Simulation summary

Q: What does HSE06 hybrid DFT give for Se2S (C2)?
A: The calculated band gap is 2.05 eV.